At the r2SCAN level, CrB-type VB in Cmcm shows an unscreened free-carrier plasma energy ħω_p of 4.12 eV, a smallest principal Drude plasma energy ħω_p of 3.49 eV, a lowest plasmon frequency of 12.04 eV, a localised surface plasmon Q factor (−ε1/ε2) for 633 nm light of 0.00, a solar absorptance of an opaque sample of 43 % and a visible light transmission (VLT) through a 10 nm film of 26 %.

According to r2SCAN, trigonal ZnRu2Sc3 in P-3m1, #164 has an unscreened free-carrier plasma energy ħω_p of 3.52 eV, a smallest principal Drude plasma energy ħω_p of 3.06 eV, a lowest plasmon frequency of 13.18 eV, a solar absorptance of an opaque sample of 42 %, a visible light transmission (VLT) through a 10 nm film of 30 % and a spectral extent of optical hyperbolicity of 0.00 eV.

According to r2SCAN, tetragonal Ga2PdRh in P4/mmm, #123 has an unscreened free-carrier plasma energy ħω_p of 6.22 eV, a smallest principal Drude plasma energy ħω_p of 5.41 eV, a lowest plasmon frequency of 18.27 eV, a localised surface plasmon Q factor (−ε1/ε2) for 633 nm light of 0.15, a solar absorptance of an opaque sample of 41 % and a visible light transmission (VLT) through a 10 nm film of 35 %.

At the r2SCAN level, hexagonal Hf3InN2 in P6_3/mmc, #194 shows an unscreened free-carrier plasma energy ħω_p of 3.04 eV, a lowest plasmon frequency of 15.11 eV, a localised surface plasmon Q factor (−ε1/ε2) for 633 nm light of 0.10, a solar absorptance of an opaque sample of 42 %, a visible light transmission (VLT) through a 10 nm film of 21 % and a spectral extent of optical hyperbolicity of 0.00 eV.

According to r2SCAN, rhombohedral Zr4P3S in R-3m, #166 has an unscreened free-carrier plasma energy ħω_p of 5.02 eV, a smallest principal Drude plasma energy ħω_p of 3.24 eV, a lowest plasmon frequency of 19.10 eV, a localised surface plasmon Q factor (−ε1/ε2) for 633 nm light of 0.55, a solar absorptance of an opaque sample of 39 % and a visible light transmission (VLT) through a 10 nm film of 41 %.

At the r2SCAN level, orthorhombic AuPd3La4 in Pmm2, #25 shows an unscreened free-carrier plasma energy ħω_p of 4.23 eV, a smallest principal Drude plasma energy ħω_p of 3.41 eV, a lowest plasmon frequency of 11.09 eV, a localised surface plasmon Q factor (−ε1/ε2) for 633 nm light of 0.07, a solar absorptance of an opaque sample of 44 % and a visible light transmission (VLT) through a 10 nm film of 34 %.

According to r2SCAN, NiPtP in P21/m has an unscreened free-carrier plasma energy ħω_p of 5.15 eV, a smallest principal Drude plasma energy ħω_p of 4.37 eV, a lowest plasmon frequency of 21.37 eV, a localised surface plasmon Q factor (−ε1/ε2) for 633 nm light of 0.19, a solar absorptance of an opaque sample of 40 % and a visible light transmission (VLT) through a 10 nm film of 31 %.

According to r2SCAN, tetragonal Sn2AuAgSr in I-4m2, #119 has an unscreened free-carrier plasma energy ħω_p of 5.48 eV, a smallest principal Drude plasma energy ħω_p of 4.94 eV, a lowest plasmon frequency of 11.67 eV, a solar absorptance of an opaque sample of 44 %, a visible light transmission (VLT) through a 10 nm film of 29 % and a spectral extent of optical hyperbolicity of 0.00 eV.

According to r2SCAN, Li2Ba3TaO6 in P-3m1 has an unscreened free-carrier plasma energy ħω_p of 1.28 eV, a smallest principal Drude plasma energy ħω_p of 0.61 eV, a lowest plasmon frequency of 1.06 eV, a transparency bandwidth above the plasmon resonance of 3.32 eV, a solar absorptance of an opaque sample of 85 % and a visible light transmission (VLT) through a 10 nm film of 93 %.

According to r2SCAN, tetragonal Ga2IrNiLa in I-4m2, #119 has an unscreened free-carrier plasma energy ħω_p of 4.26 eV, a smallest principal Drude plasma energy ħω_p of 3.46 eV, a lowest plasmon frequency of 13.70 eV, a localised surface plasmon Q factor (−ε1/ε2) for 633 nm light of 0.28, a solar absorptance of an opaque sample of 41 % and a visible light transmission (VLT) through a 10 nm film of 30 %.

At the r2SCAN level, trigonal Bi2Ag3Pd4 in P-3m1, #164 shows an unscreened free-carrier plasma energy ħω_p of 5.30 eV, a smallest principal Drude plasma energy ħω_p of 4.26 eV, a localised surface plasmon Q factor (−ε1/ε2) for 633 nm light of 0.16, a solar absorptance of an opaque sample of 39 %, a visible light transmission (VLT) through a 10 nm film of 29 % and a spectral extent of optical hyperbolicity of 0.00 eV.

At the r2SCAN level, monoclinic Al2Ag4Mg3 in C2/m, #12 shows an unscreened free-carrier plasma energy ħω_p of 6.53 eV, a smallest principal Drude plasma energy ħω_p of 6.18 eV, a lowest plasmon frequency of 10.65 eV, a localised surface plasmon Q factor (−ε1/ε2) for 633 nm light of 0.66, a solar absorptance of an opaque sample of 23 % and a visible light transmission (VLT) through a 10 nm film of 17 %.

According to r2SCAN, cubic Zn6Sr4F19 in I23, #197 has an unscreened free-carrier plasma energy ħω_p of 2.03 eV, a lowest plasmon frequency of 1.34 eV, a threshold photon energy ħω_ib for interband absorption of 9.30 eV, a transparency bandwidth above the plasmon resonance of 7.96 eV, a solar absorptance of an opaque sample of 79 % and a visible light transmission (VLT) through a 10 nm film of 99 %.

At the r2SCAN level, orthorhombic Nb3AsN in Cmcm, #63 shows an unscreened free-carrier plasma energy ħω_p of 3.76 eV, a smallest principal Drude plasma energy ħω_p of 3.13 eV, a lowest plasmon frequency of 20.79 eV, a localised surface plasmon Q factor (−ε1/ε2) for 633 nm light of 0.12, a solar absorptance of an opaque sample of 37 % and a visible light transmission (VLT) through a 10 nm film of 20 %.

According to r2SCAN, tetragonal Sn2Ru2La in I4/mmm, #139 has an unscreened free-carrier plasma energy ħω_p of 3.57 eV, a smallest principal Drude plasma energy ħω_p of 2.91 eV, a lowest plasmon frequency of 12.84 eV, a solar absorptance of an opaque sample of 51 %, a visible light transmission (VLT) through a 10 nm film of 31 % and a spectral extent of optical hyperbolicity of 0.00 eV.

At the r2SCAN level, rhombohedral Rh4Zr3Y in R-3m, #166 shows an unscreened free-carrier plasma energy ħω_p of 3.64 eV, a smallest principal Drude plasma energy ħω_p of 3.20 eV, a lowest plasmon frequency of 11.88 eV, a solar absorptance of an opaque sample of 43 %, a visible light transmission (VLT) through a 10 nm film of 28 % and a spectral extent of optical hyperbolicity of 0.00 eV.

According to r2SCAN, monoclinic Zn4Pt2Ba3 in C2/m, #12 has an unscreened free-carrier plasma energy ħω_p of 3.27 eV, a smallest principal Drude plasma energy ħω_p of 2.43 eV, a lowest plasmon frequency of 8.71 eV, a localised surface plasmon Q factor (−ε1/ε2) for 633 nm light of 0.52, a solar absorptance of an opaque sample of 42 % and a visible light transmission (VLT) through a 10 nm film of 41 %.

According to r2SCAN, ZnZr4N2S in P-6m2 has an unscreened free-carrier plasma energy ħω_p of 2.90 eV, a smallest principal Drude plasma energy ħω_p of 2.63 eV, a lowest plasmon frequency of 16.06 eV, a localised surface plasmon Q factor (−ε1/ε2) for 633 nm light of 0.28, a solar absorptance of an opaque sample of 41 % and a visible light transmission (VLT) through a 10 nm film of 28 %.

According to r2SCAN, tetragonal NiCeB4 in I4/mmm, #139 has an unscreened free-carrier plasma energy ħω_p of 2.04 eV, a smallest principal Drude plasma energy ħω_p of 1.98 eV, a lowest plasmon frequency of 17.60 eV, a localised surface plasmon Q factor (−ε1/ε2) for 633 nm light of 0.06, a solar absorptance of an opaque sample of 46 % and a visible light transmission (VLT) through a 10 nm film of 30 %.

At the r2SCAN+rVV10 level, rhombohedral AlCuSr2 in R3m, #160 shows an unscreened free-carrier plasma energy ħω_p of 3.42 eV, a smallest principal Drude plasma energy ħω_p of 3.03 eV, a lowest plasmon frequency of 9.69 eV, a localised surface plasmon Q factor (−ε1/ε2) for 633 nm light of 1.7, a solar absorptance of an opaque sample of 32 % and a visible light transmission (VLT) through a 10 nm film of 58 %.

According to r2SCAN+rVV10, monoclinic Bi6InCa2 in C2/m, #12 has an unscreened free-carrier plasma energy ħω_p of 3.88 eV, a smallest principal Drude plasma energy ħω_p of 2.64 eV, a lowest plasmon frequency of 12.83 eV, a localised surface plasmon Q factor (−ε1/ε2) for 633 nm light of 0.48, a solar absorptance of an opaque sample of 34 % and a visible light transmission (VLT) through a 10 nm film of 20 %.

At the r2SCAN level, tetragonal Al10PdLa2 in I4/mmm, #139 shows an unscreened free-carrier plasma energy ħω_p of 3.39 eV, a smallest principal Drude plasma energy ħω_p of 2.02 eV, a lowest plasmon frequency of 14.19 eV, a localised surface plasmon Q factor (−ε1/ε2) for 633 nm light of 0.13, a solar absorptance of an opaque sample of 38 % and a visible light transmission (VLT) through a 10 nm film of 17 %.

According to r2SCAN, orthorhombic SnPdSc4O in Cmcm, #63 has an unscreened free-carrier plasma energy ħω_p of 1.26 eV, a smallest principal Drude plasma energy ħω_p of 0.87 eV, a lowest plasmon frequency of 9.12 eV, a solar absorptance of an opaque sample of 50 %, a visible light transmission (VLT) through a 10 nm film of 28 % and a spectral extent of optical hyperbolicity of 0.00 eV.

According to r2SCAN, Ca2HfTaAs4 in P2/m has an unscreened free-carrier plasma energy ħω_p of 3.49 eV, a smallest principal Drude plasma energy ħω_p of 2.30 eV, a lowest plasmon frequency of 17.39 eV, a solar absorptance of an opaque sample of 59 %, a visible light transmission (VLT) through a 10 nm film of 44 % and a spectral extent of optical hyperbolicity of 0.00 eV.